Computed values

Within ωB97M-V//ωB97X-D3(BJ), PtCl2(CO)⁻(g) → PtCl2⁻(g) + CO(g) (remark: not checked against measurements) is found to have a dissociation energy at 0 K of 1.05 eV.
Within ωB97M-V//ωB97X-D3(BJ), the gas-phase dissociative electron attachment e⁻ + RhFCl2 → RhCl2 + F⁻ (remark: not checked against measurements) is found to have a thermochemical threshold energy at 0 K of -0.61 eV.
Within optB88-vdW//rev-vdW-DF2, the reaction MoCl* + H* → Mo* + HCl* on Si-terminated hexagonal MoSi2(10-11) (remark: this method puts whole depositions too far uphill) is found to have a reaction energy (each species adsorbed separately) of 2.23 eV.
a wurtzite Al$_{0.67}$Sc$_{0.33}$N(0001) film sandwiched between Nb-terminated NbN(111) electrodes under short-circuit conditions (8-cation-plane alloy slab with ordered zigzag chains of the minor cation, NbN in the NaCl structure epitaxially strained to the slab, atomically abrupt contacts, no domain walls) was studied in r²SCAN+rVV10 (remark: not checked against measurements), where its lower principal strain of the electrode to fit the film (positive if tensile) equals 4.5 % and its higher principal strain of the electrode to fit the film (positive if tensile) equals 5.0 %.
Within r²SCAN+rVV10, monoclinic (P21/c) HfO2 with Pb on 3.12% of the cation sites and compensating vacancies on 1.56% of the O sites (stress-free, one quasi-random Hf31PbO63 cell) is found to have a mean Born effective charge of Pb of 3.34 e, a mean Born effective charge of Hf of 5.15 e and a mean Born effective charge of O of -2.59 e.
Within HSE06, nitrogen substituting for oxygen in amorphous indium zinc oxide with In:Zn = 1:1 (where the host O had bonds of 1.93 Å to Zn and 2.11, 2.13 and 2.62 Å to In, Fermi level at the bottom of the conduction band, with respect to 1/2 N$_2$ and 1/2 O$_2$) (remark: a learned potential made the glass; not checked against measurements, and a related check on crystals missed; a single hole may be bound too weakly; one site in one model) is found to have a formation energy (charge 0) of 4.64 eV.
Within transition-state theory on HSE06-D3(BJ)//r²SCAN+rVV10, tricarbonyl(trimethylenemethane)ruthenium adsorbed on a full inhibitor layer of bis(dimethylamino)dimethylsilane (bound by SiMe2(NMe2)2 + H* → SiC4H12N* + C2H7N; 2.0 per nm²), less one molecule per cell, on β-Si$_3$N$_4$(0001) surface terminated with 6.0 OH nm⁻² and 6.0 NH nm⁻² (A = 1.50 nm², P = 10 Pa) (remark: not checked against measurements; the slab has a lower form; with estimated vibrations) is found to have a log10 of the equilibrium fractional coverage by the intact molecule, ignoring reactions (250 °C) of -6.8.
Within r²SCAN with semicore states, an In atom (bonded to 6 O at 2.04 to 2.26 Å) in amorphous oxide with a metal composition of In:Ga:Zn = 1:1:2 (melt-quench model no. 1, without defects) (remark: such values missed their lab check, which had only other elements; a learned potential made the glass) is found to have a quadrupole coupling C_Q of ¹¹⁵In of -172 MHz.
Within r²SCAN+rVV10 on rescaled rev-vdW-DF2 geometries, Si_Rh in Rh(110) (site depth 5.2 Å) (remark: the same calculation in rev-vdW-DF2 missed its lab check on pure metals) is found to have a substitution energy (Si taken from solid Si, Rh returned to solid Rh) of -1.46 eV.
The point defect $\mathrm{B_{O}}$ in rhombohedral barium titanate (R3m) was studied in r²SCAN with HSE06 band edges (remark: not converged with the cell's size; a charge may not be stable; an unsure finite-size correction; the host's gap is unsure), where its transition level above valence band (+5/-2) equals 3.49 eV and its transition level below conduction band (+5/-2) equals 0.47 eV.
Within rev-vdW-DF2//r²SCAN+rVV10, the reaction Si2Cl6 → Si2Cl3* + Cl* + Cl* + Cl* (in which further bonds part too) on clean W(110) surface (1.13 nm² supercell) (remark: r2SCAN+rVV10 missed its lab check on barriers; a lower, reacted state exists) is found to have an activation barrier (from the adsorbed state) of 0.10 eV.
Within r²SCAN ΔSCF, a Zn atom (neighbours O at 1.85, 1.88, 2.08 and 2.09 Å; nearest metal In at 3.10 Å; 2.75 Å from the defect) at interstitial H (charge +1; as a hydroxyl; nearest metals In at 2.4 Å, In at 2.6 Å, Zn at 2.8 Å, Zn at 2.8 Å and Ga at 2.8 Å) in InGaZnO$_4$ (amorphous, quench rate = 270 K/ps) (remark: not checked against measurements; a learned potential made the glass; without the cell's charged background, about 0.2 eV higher per unit of positive charge) is found to have a core-level Zn 2p binding-energy shift (relative to its element's mean in the defect-free film) of -0.06 eV.
fluorine incorporated in place of oxygen in an amorphous oxide of In, Ga and Zn in the atomic ratio 2:1:1 (on a fourfold-coordinated O site with Zn (1.91, 1.95 Å) and In (2.18, 2.28 Å) neighbors in the defect-free host) was studied in HSE06 (relaxed in HSE06) (remark: a learned potential made the glass; not checked against measurements; one site in one model), where its reaction energy of filling the O vacancy (negative if favourable) (from ½F2, charge 0 when empty and +1 when filled, Fermi level at the conduction band minimum) equals -4.72 eV and its reaction energy of filling the O vacancy (negative if favourable) (from ½F2, charge +2 when empty and +1 when filled, Fermi level at the conduction band minimum) equals -4.57 eV.
gaseous Ru(dmpd)2 (dmpd: 2,4-dimethylpentadienyl) was studied in ωB97X-D3(BJ), where its dipole moment equals 2.13 D.
The point defect $\mathrm{Ba_{C}}$ in cubic diamond (carbon) was studied in r2SCAN, where its distance from the Ba atom to its nearest neighbour, C (charge +2) equals 1.97 Å, its displacement of the Ba atom from the lattice site (charge +2) equals 0.22 Å, its distance from the Ba atom to its nearest neighbour, C (charge +1) equals 1.94 Å, its displacement of the Ba atom from the lattice site (charge +1) equals 0.28 Å, its distance from the Ba atom to its nearest neighbour, C (charge 0) equals 1.91 Å and its displacement of the Ba atom from the lattice site (charge 0) equals 0.32 Å.
Within HSE06-D3(BJ)//r²SCAN+rVV10, (tert-butyl)phosphine adsorbed on dehydrated amorphous SiO$_2$ with 1.4 free OH groups per nm² and strained, exposed Si atoms (1.45 nm² supercell) (remark: not checked against measurements; one patch of a glass that a learned potential made; the slab has a lower form) is found to have a molecular adsorption energy (negative if bound) of -1.37 eV.
Within DD-RSH-CAM, Ti on Mg's site in MgZn7Se8 (F-43m) (an ordered alloy) (remark: this method missed its lab check on levels) is found to have an emission width at 300 K (hole capture at charge 0) of 0.36 eV.
CH$_3$OH* dissociation to CH$_3$O* and H* on the Mo(110) surface at a Cp precoverage of 2.3 nm⁻² (surface cell area 1.75 nm²) was studied in harmonic transition-state theory on RPBE//rev-vdW-DF2 (remark: the barrier may be too high, as the path starts above the reactants' lowest state), where its log10 of the backward rate constant in s⁻¹ (300 °C, per site at unit coverages) equals -1.2.
an O vacancy near the interface of amorphous Al2O3 on amorphous In3GaZn2O8 (4.2 Å into the amorphous Al2O3 from interface 2, at a site bonded to 3 Al, Fermi level at the VBM of amorphous In3GaZn2O8, against O2 molecules) was studied in HISS (remark: one site in one model; not checked against measurements), where its formation energy (charge +1) equals 2.75 eV and its formation energy (charge 0) equals 6.66 eV.
the Cr + Y system (two neutral atoms in free space) (interaction energy as a fraction of the bare internuclear repulsion, lowest state identified) was studied in scalar-relativistic r²SCAN (remark: not checked against measurements), where its screening function (2 Å apart) equals -1.67e-05 and its screening function (2.2 Å apart) equals -8.09e-05.
the gas-phase dissociative ionization e⁻ + AlH(NEtMe) → AlH⁺ + NEtMe + 2 e⁻ was studied in ωB97M-V//ωB97X-D3(BJ) (remark: not checked against measurements), where its thermochemical threshold energy at 0 K equals 10.46 eV.
SiF* on Ru/Si-terminated RuSi(110) (CsCl-type) (surface cell area 0.97 nm²) was studied in r²SCAN+rVV10//rev-vdW-DF2 (remark: not checked against measurements; lies above a mixture of thinner and denser layers in rev-vdW-DF2), where its mean formation energy per adsorbate (6.2 per nm², against HF(g), SiH4(g) and H2(g)) equals -1.76 eV.
Ag substituting for Ni at the Σ5 (310)[001] symmetric tilt grain boundary in CsCl-type NiAl (3.86 solute atoms per nm²) was studied in r²SCAN + Landauer transport (remark: this method missed its lab check on pure metals' clean boundaries; may not be converged), where its specific resistance added to the clean boundary's equals 0.137 fΩ m², its specific resistance equals 0.711 fΩ m², its mean electron reflection probability equals 41.6 % and its Landauer conductance per area equals 0.5845 ×10¹⁵ S/m².
Within ωB97M-V//PBE0-D3(BJ), the gas-phase reaction CBr2 → CBr + Br is found to have a bond dissociation enthalpy at 298 K of 254.2 kJ/mol, a Gibbs energy of reaction at 298 K and 1 bar of 219 kJ/mol, a Gibbs energy of reaction at 500 K and 1 bar of 194 kJ/mol and a Gibbs energy of reaction at 700 K and 1 bar of 169 kJ/mol.
layered hexagonal (held flat) Ga0.75Sc0.25N with O on 6.25% of the anion sites and compensating vacancies on 2.08% of the cation sites (stress-free, one quasi-random Ga35Sc12N45O3 cell) was studied in r2SCAN (remark: not checked against measurements), where its energy relative to the wurtzite phase equals 254.5 meV per formula unit.
Mg and Mo co-doped wurtzite AlN (25% and 8.33% of cation sites, respectively) (stress-free, Al$_{32}$Mg$_{12}$Mo$_4$N$_{48}$ SQS supercell, one configuration) was studied in LDA (remark: not checked against measurements), where its lattice constant a equals 3.186 Å and its lattice constant c equals 4.995 Å.
the polar Pca2₁ phase of HfO$_2$ with 3.12 cat.% Co and compensating vacancies on 1.56% of O sites (stress-free, Hf$_{31}$CoO$_{63}$ SQS supercell, one configuration) was studied in r²SCAN+rVV10 (remark: not checked against measurements), where its lattice constant a equals 5.223 Å, its lattice constant b equals 5.014 Å and its lattice constant c equals 5.053 Å.
Within rev-vdW-DF2, Ti(HCl)NCl2* dissociation into TiNCl2* and HCl* on the N/Ti-terminated TiN(100) surface (remark: this method missed its lab check; a bond is so stretched that an adsorbate may be little more than its pieces; freeing the products takes more than this barrier; a reactant or product has no intact minimum) is found to have an activation barrier from the adsorbed reactant of 0.07 eV.
Within B3LYP-D4/C-PCM, the third transition state in the aqueous cleavage of the Si-O bond of SiH-O at a corner of the cage Si4O6, whose other corners bear H (a cluster model of hydrogen silsesquioxane) by OH⁻ (3 further explicit waters, etchant at 1 mol/L, associative path; at this point: Si-O breaks) is found to have a Si-O distance (bond to the leaving group) of 2.186 Å and a magnitude of the imaginary frequency of 158 cm-1.
The reaction SiH2CH3* + H* → SiH2* + CH4(g) (elimination from an adsorbed fragment; the group's CH3 leaves with the other site's H) at two bonded surface atoms (Ge-SiH2CH3 and Ge-H) on otherwise H-covered Si(110) (1.25 nm² cell) was studied in HSE06-D3(BJ)//r²SCAN+rVV10 with a ωB97M-V cluster correction (remark: not checked against measurements; the path's product lies well above the lowest), where its reaction energy (to the separated products) equals 2.05 eV, its reaction energy (to the adsorbed products, before desorption) equals 1.90 eV and its desorption energy of the gaseous product equals 0.15 eV.
gaseous AsH2 (name: arsenic dihydride) was studied in PBE0-D3(BJ)//ωB97X-D3(BJ) (remark: not checked against measurements), where its vertical ionization energy equals 9.49 eV, its vertical electron affinity equals 1.15 eV, its adiabatic electron affinity equals 1.17 eV and its anion vertical detachment energy equals 1.15 eV.
an added Co atom in organosilicate glass (SiCOH), methyl-to-silicon ratio 2:3 (lowest-energy site per supercell, averaged over supercells) was studied in r²SCAN+rVV10 on r²SCAN geometries (remark: not checked against measurements; the glass is a bond-switching model), where its transition level above valence band (+2/+1) equals 1.40 eV, its transition level above valence band (+1/0) equals 3.83 eV and its transition level above valence band (0/-1) equals 4.83 eV.